First-principles data

HSE06 run on arsenic selenide in C2/m, F interstitial defect (F(i)), each chemical potential set to the energy per atom of the pure element (remark: a lower state may be missing; not checked against measurements) finished: formation energy ΔEf with the Fermi level at the center of the bandgap = -1.68 eV, stable charge state q at midgap EF = -1 e, formation energy at the VBM for charge state +1 = -1.92 eV, formation energy at the VBM for charge state -1 = -1.16 eV
rev-vdW-DF2 run on Al(CH3)* + H* → Al* + CH4* on the Co(0001) surface (remark: this method puts whole depositions too far uphill) finished: ΔEr (each adsorbed species calculated separately) = 0.74 eV
B2GP-PLYP-D3(BJ)//ωB97X-D3(BJ) run on gas-phase electron-impact dissociative ionization MoO2Cl2(OH2) + e⁻ → O⁺ + MoOCl2(OH2) + 2e⁻ (remark: not checked against measurements) finished: thermochemical onset at 0 K = 19.67 eV
r2SCAN+rVV10 run on iPrOH adsorbed on amorphous Al2O3 with 7.2 F per nm², molecular adsorption, coverage 0.90 nm⁻² (remark: one small patch, and a learned potential made the glass; the surface is metastable, as it has a lower form) finished: shortest O-Al bond length between adsorbate and surface = 1.90 Å, largest Δd(C-O) on adsorption = 0.061 Å, largest Δd(C-H) on adsorption = -0.011 Å, largest change in C–C bond distance upon adsorption = -0.011 Å
r2SCAN ΔSCF run on non-crystalline In-Zn oxide of metal composition In:Zn = 1:5, Zn atom (with a share of the trapped electrons; neighbours O at 1.97, 1.98 and 2.00 Å; nearest metal In at 2.80 Å; 4.17 Å from the defect) at interstitial H (charge -1; as a hydroxyl; nearest metals Zn at 2.4 Å, Zn at 2.4 Å, Zn at 2.6 Å, Zn at 2.8 Å and Zn at 2.9 Å) (remark: not checked against measurements; a learned potential made the glass; it may ionize in a larger cell; metals trap two of the electrons, and in HSE06 such forms are almost never as stable as charge +1; includes a lasting rearrangement of the glass; without the cell's charged background, about 0.2 eV higher per unit of positive charge) finished: zinc 2p core-level binding energy minus its mean value in the film without defects = -0.03 eV
r2SCAN+rVV10 run on F-terminated β-Ga2O3(010) (11.6 F/nm²), top Ga atom (originally bonded to 3 F and 2 O) carrying 1 THF, surface area of 1.37 nm² per cell (remark: the surface is metastable, as it has a lower form) finished: Bader charge of the Ga atom = 2.11 e, total Bader charge on the ligands = 0.15 e, outward atomic displacement of Ga = 0.16 Å, shortest Ga–surface bond length = 1.89 Å, CN of Ga to the surface (remaining bonds, excluding ligands) = 5
scalar-relativistic r2SCAN run on an isolated pair of neutral Na and Re atoms, lowest electronic state found finished: E(next) − E(lowest) for the electron configurations found at R = 0.8 Å = 0.39 eV, E(next) − E(lowest) for the electron configurations found at R = 0.9 Å = 0.03 eV, E(next) − E(lowest) for the electron configurations found at R = 1.2 Å = 0.37 eV, E(next) − E(lowest) for the electron configurations found at R = 1.3 Å = 0.36 eV, E(next) − E(lowest) for the electron configurations found at R = 1.4 Å = 0.16 eV, E(next) − E(lowest) for the electron configurations found at R = 1.5 Å = 0.46 eV
DD-r2SCAN run on 4H-silicon carbide, Co interstitial defect (Co(i)), M_tot = 2 μ_B at q = +1, M_tot = 1 μ_B at q = 0, metastable state at q = +1 (remark: one charge is never the lowest (negative U)) finished: offset ΔQ of the potential energy curve minima for charge states +1 and 0 = 1.86 amu^½ Å, maximum atomic displacement between charge states +1 and 0 = 0.20 Å
r²SCAN run on B2 RuAl in Pm-3m, r2SCAN structure finished: ρλ at constant λ = 5.57 ×10⁻¹⁶ Ω m²
transition-state theory on PBEsol with r2SCAN+rVV10's prefactor run on single Ru adatom on the Mo(110) surface whose outermost layer is one-quarter Cu (remark: not checked against measurements; the added element's arrangement is assumed) finished: k_hop per path along the easiest direction (T = 25 °C) = 2.1e-05 s⁻¹, k_hop per path along the easiest direction (T = 100 °C) = 0.053 s⁻¹, k_hop per path along the easiest direction (T = 250 °C) = 400 s⁻¹, k_hop per path along the easiest direction (T = 400 °C) = 56000 s⁻¹
one-shot HSE06 on r2SCAN+rVV10 orbitals and geometries run on polar o-phase (Pca21) ZrO2 (101) film with 6 layers of metal ions and vacuum on both sides, c-axis polarization, 37 Å² cell, 3 H2O added to each surface, 1 H⁺ relocated from the positively poled to the negatively poled surface (remark: not checked against measurements) finished: surface energy per unit area (mean of both faces, relative to the crystal and free H2O at 0 K) = 0.0 J m-2, formation energy relative to monoclinic P21/c bulk and gas-phase H2O at 0 K = 51.7 meV per cation, parent-crystal ΔE vs. bulk monoclinic (P21/c) = 62.4 meV per cation, cumulative H2O adsorption energy per cell on the initially bare film (negative if energetically favoured) = -7.956 eV
PBE0-D3(BJ)//ωB97X-D3(BJ) run on gas-phase ion-pair formation e⁻ + NiMe → Ni⁺ + CH3⁻ + e⁻ (remark: not checked against measurements; the double hybrid and the other functionals disagree) finished: thermochemical onset at 0 K = 10.31 eV
r2SCAN with spin–orbit coupling run on C14 SrMg2, crystal structure from r2SCAN finished: average Fermi velocity = 5.32 ×10⁵ m/s
rev-vdW-DF2 run on W(CH3)Br* on W(110) finished: total net Bader charge summed over the adsorbate atoms = -0.52 e, work function change upon adsorption at one adsorbate per 1.14 nm² = -0.53 eV, highest-frequency harmonic mode of the adsorbate = 2943 1/cm
HISS run on interstitial H near the interface of pseudomorphic Al0.25Ga0.75N on GaN(0001), 5.3 Å into the GaN from interface 1, the Ga face, (0001), of GaN against Al0.25Ga0.75N, bonded to 1 N at charge +1, bonded to 3 Ga at charge -1, Fermi level at the VBM of GaN, against H2 molecules (remark: one site in one model; not checked against measurements) finished: E_form(q = +1) = -1.16 eV, E_form(q = 0) = 3.13 eV, E_form(q = -1) = 5.55 eV
RPBE on r2SCAN+rVV10 geometries run on one Na atom on free-standing monolayer 1H-MoS2 with two neighbouring empty S columns (remark: the same calculation in r2SCAN+rVV10 missed its lab check; a lower state that displaces an atom of the sheet isn't counted) finished: E_bind at the most favourable binding site, free-atom reference, positive when bound = 2.20 eV, energy of the lowest-energy site referenced to the adatom on the pristine sheet = -1.33 eV
PBEsol on rescaled r2SCAN geometries run on silver in Fm-3m, F interstitial defect (F(i)), HF/H2 atmosphere at 1 bar per gas, in the absence of compound formation (remark: not checked against measurements) finished: log₁₀ ceq (dissolved F atoms per host atom, T = 100 °C) = -33.1, log₁₀ ceq (dissolved F atoms per host atom, T = 400 °C) = -20.3, log₁₀ ceq (dissolved F atoms per host atom, T = 800 °C) = -14.3
r²SCAN run on niobium in Im-3m, vacancy-trapped carbon, vacancies in thermal equilibrium, CH4 and H2 partial pressures of 1 bar each, neglecting compound formation (remark: not checked against measurements) finished: common logarithm of the equilibrium C-to-host atom ratio in solid solution at 100 °C = -24.6, common logarithm of the equilibrium C-to-host atom ratio in solid solution at 400 °C = -10.7, common logarithm of the equilibrium C-to-host atom ratio in solid solution at 800 °C = -4.0
rev-vdW-DF2 run on otherwise hydrogen-covered silicon (110) face, band of the Si-H stretch of SiH bonded to Ge and two Si (one mode per cell) at the reacting site before the step SiH2Cl2(g) → SiH2Cl* + Cl* (at two bonded surface atoms (bare Ge and bare Ge)), in-plane cell area of 1.3 nm² finished: harmonic normal-mode frequency = 2048 1/cm
PBEsol on HSE06 geometries run on HfO2/SiO2 on Si(001) (model 2), model's 10 Si atoms bonded to two O and two Si in the Si in a stack (remark: atoms' shifts narrowly missed their lab check; one small model of the interface; the frozen core made Si's shifts 12% too large in test molecules) finished: average initial-state Si 2p core-level shift relative to the mean binding energy inside the silicon = 0.94 eV, min ΔEB(Si 2p, initial state) relative to the Si interior mean = 0.68 eV, highest Si 2p binding energy shift in the initial-state approximation, referenced to the average inside the silicon = 1.28 eV
PBEsol on rescaled r2SCAN geometries run on aluminum in Fm-3m, (100) cleavage, fracture between adjacent planes of atoms initially 1.99 Å apart (remark: not checked against measurements) finished: Griffith work of fracture after relaxation in a 1×1 in-plane cell (both fracture surfaces together) = 2.19 J m-2, unrelaxed cleavage energy (total for both faces) = 2.19 J m-2, σ_max of the rigid traction–separation curve (estimated at the r²SCAN peak position) = 13.8 GPa
DLPNO-CCSD(T)/CBS//B3LYP-D4 plus ωB97M-V/SMD solvation with no outer waters run on formation of the neutral complex [Sn(C6H4O2)(H2O)2] from [Sn(H2O)5]²⁺ and C6H4O2²⁻ with release of 3 H2O in aqueous solution, ligand, in any protonation state: catecholate (remark: the same calculation in ωB97M-V/SMD missed its lab check; the method's mean absolute error on like measurements is 9.5 log units) finished: binding constant expressed as log10 K at 25 °C = 42.6
PBEsol on r2SCAN+rVV10 geometries run on (001)-oriented SrRuO3/P4mm-BaTiO3/SrRuO3 heterostructure with SrO-terminated electrodes under short-circuit boundary conditions, monodomain ferroelectric of 17 cation planes with TiO2 terminations, cubic-perovskite-type SrRuO3 epitaxially strained to it, atomically sharp interfaces (remark: the same calculation in HSE06 missed its lab check; a band edge may be pinned at the Fermi level) finished: n-type Schottky barrier with polarisation pointing away from the interface = 0.82 eV, electron barrier Φe at the interface with positive bound polarization charge = 0.18 eV, hole barrier height for polarization directed away from the interface = 0.99 eV, Schottky barrier for holes ΦBp (P toward the contact) = 1.62 eV
B3LYP-D4/C-PCM run on first transition state in the aqueous cleavage of the Si-Si bond of Si(SiH3)(OH)2-SiH3 (a cluster model of silicon) by HF with HCl, 3 further explicit waters, etchant at 1 mol/L, its parts already together, associative path; at this point: Si-F forms and H transfer finished: length of the Si–Si bond to the leaving group = 2.387 Å, abs(ν_imag) = 142 1/cm, incipient Si–F bond length = 2.116 Å, angle between the forming bond and the leaving-group bond = 178 degrees